Calculated properties

r²SCAN run on a-InGaZnO₄ (low density, 5.53 g/cc), hydroxyl's O at interstitial H (charge -1; with two electrons trapped on metals) (remark: such values missed their lab check; a learned potential made the glass; some sites may ionize in a larger cell; some sites aren't minima in HSE06; most sites include a lasting rearrangement of the glass; most sites are probably less stable than at charge +1) finished: size of the quadrupole coupling C_Q of ¹⁷O (mean over the 3 sites where it's bonded to 3 In) = 5.34 MHz, size of the quadrupole coupling C_Q of ¹⁷O (mean over the 4 sites where it's bonded to 1 In and 1 Ga) = 6.32 MHz, size of the quadrupole coupling C_Q of ¹⁷O (mean over the 3 sites where it's bonded to 1 In, 1 Ga and 1 Zn) = 5.45 MHz, size of the quadrupole coupling C_Q of ¹⁷O (mean over the 3 sites where it's bonded to 1 In and 1 Zn) = 5.75 MHz